First-principles data

| formula | symmetry | case | method | result |
|---|---|---|---|---|
| Zr8GeSi7 | P21/m | - | r²SCAN | shear modulus of elasticity 96 GPa; E-modulus 236 GPa |
| Ti4GaC2Bi2 | P63/mmc | - | r²SCAN | density 7.52 g/cm³; energy relative to competing phases 22 meV atom⁻¹; energy of cohesion 5.25 eV per atom; density of states at the Fermi energy 0.44 per eV per atom |
| Y2WMoO6 | P21/c | neutral v_Mo | r²SCAN+U | total magnetic moment change ΔM upon vacancy formation 0.00 Bohr magnetons |
| NbCoCuIn | F-43m | - | r²SCAN | mean atomic volume 14.8 Å³ per atom |
| Sr3Rh2 | R-3 | - | r²SCAN | formation energy -0.16 eV per atom |
| CsBa3(CN2)(N3)F4 | P-421m | - | r²SCAN+rVV10 | formation energy -2.15 eV per atom |
| Ti3Se4Br2 | C2/m | - | PBEsol | density 5.19 g/cm³; energy relative to competing phases 41 meV atom⁻¹; density of states at the Fermi energy 0.67 per eV per atom |
| VP2O7 | P-1 | - | r²SCAN | bulk modulus K 44 GPa |